Formula  Symmetry  Case  Method  Density of states N(E) averaged over approximately EF ± 0.2 eV [states/eV per atom]
tetragonal Ta8Mo intermetallic  I4/mmm  (100) face, thickness t = 14.7 Å  SG4  0.922
ZrTa2C  Cmmm  (100) surface, 4.8 Å film  DFT (r2SCAN)  0.873